Simulation summary

Q: What does r2SCAN+rVV10 give for a single Cr atom on a free-standing 1H-MoS₂ sheet one layer thick, with one S vacancy on its upper face, stretched 2% biaxially (adsorbed state for incidence from below) (remark: this method missed its lab check)?
A: The out-of-plane position relative to the sheet centre plane is -2.88 Å.

Task: estimate the r2SCAN+rVV10 result for one niobium atom on an unsupported 1H-WS₂ monolayer with two neighbouring sulfur vacancies on the upper side (adsorbed from above) (remark: this method missed its lab check).
Answer: out-of-plane position relative to the sheet centre plane 1.94 Å

Task: estimate the r2SCAN+rVV10 result for single Cs atom on suspended single-layer 1T-HfS₂ with one V_S in the top face (adsorbed state for incidence from below) (remark: this method missed its lab check).
Answer: out-of-plane position relative to the sheet centre plane -4.06 Å

Task: estimate the r2SCAN+rVV10 result for one Sr atom on free-standing monolayer h-BN with a 21.8° tilt boundary of pentagons and heptagons, with N-N bonds (where it lands from above) (remark: this method missed its lab check).
Answer: out-of-plane position relative to the sheet centre plane 2.09 Å

Q: What does r2SCAN+rVV10 give for single Re atom on freestanding 1H-MoTe₂ monolayer with one Te vacancy in the top Te layer (at the saddle point for penetration through the sheet) (remark: the top is a crossing of two electronic states)?
A: The out-of-plane position relative to the sheet centre plane is -3.25 Å, the Bader partial charge of rhenium is 0.11 e, the Hirshfeld magnetic moment of Re is 3.25 Bohr magnetons, the total spin moment M_tot is 5 Bohr magnetons, the minimum Re–Te separation is 2.62 Å and the minimum Re–Mo separation is 3.21 Å.

Task: estimate the r2SCAN+rVV10 result for one Zr atom on free-standing monolayer 1T-ZrS2 with one S vacancy in the upper face (at its deepest site).
Answer: out-of-plane position relative to the sheet centre plane 2.49 Å, Bader partial charge of zirconium 1.41 e, Hirshfeld magnetic moment of Zr 0.00 Bohr magnetons, total spin moment M_tot 0.0 Bohr magnetons, minimum Zr–S separation 2.42 Å and nearest-neighbor Zr-Zr distance 3.07 Å

Q: What does r2SCAN+rVV10 give for one Xe atom on free-standing monolayer h-BN with a 16-atom hole (four rings, fused as in pyrene) whose 10 rim atoms each carry one H (the relaxed defect's two sides differ, and one is called the upper, at the transition state for passing through)?
A: The height h relative to the sheet's mid-plane (positive above) is 0.01 Å, the off-center distance from the middle of the defect, parallel to the surface is 0.53 Å, the AIM atomic charge q(Xe) is 0.03 e, the closest Xe···H contact distance between guest and sheet is 2.95 Å, the guest-induced pore widening (mean lateral shift of the nearest atoms away from the guest) is 0.01 Å and the maximum atomic displacement Δr_max within the membrane is 0.11 Å.

Q: What does r2SCAN+rVV10 give for one Cs atom on free-standing monolayer 1H-WSe2 with a vacancy of one W and three of its Se neighbours (cut from the upper face) (where it lands from above) (remark: this method missed its lab check)?
A: The out-of-plane position relative to the sheet centre plane is 3.56 Å.